S4Sn3Te4Ti (#12), Cl_S, 1 in 12 by HSE06 → electronic DOS in a window of about ±0.4 eV centered on the Fermi energy 0.266 states/eV per atom
CGeSi3 (#160) by r2SCAN+rVV10 → electronic DOS in a window of about ±0.4 eV centered on the Fermi energy 0.095 states/eV per atom
Ni3Pd3InSn (Pm) by r²SCAN → electronic DOS in a window of about ±0.4 eV centered on the Fermi energy 0.908 states/eV per atom
In3Mg19Sn2 (#1), close pair by r²SCAN → electronic DOS in a window of about ±0.4 eV centered on the Fermi energy 0.397 states/eV per atom
Ta4Zr (#87) by HSE06 → electronic DOS in a window of about ±0.4 eV centered on the Fermi energy 1.067 states/eV per atom
Mg14SnY (#38), neutral Vac_Mg (site 4 of 7), 32-atom cell by optB88-vdW → electronic DOS in a window of about ±0.4 eV centered on the Fermi energy 0.460 states/eV per atom
Au6MgPt (#12) by AM05 → electronic DOS in a window of about ±0.4 eV centered on the Fermi energy 0.330 states/eV per atom
ZrSi2-type hafnium disilicide, Ga_Si (next to 6 Hf and 2 Si), 12.5% Ga by r2SCAN+D3(BJ) → electronic DOS in a window of about ±0.4 eV centered on the Fermi energy 0.164 states/eV per atom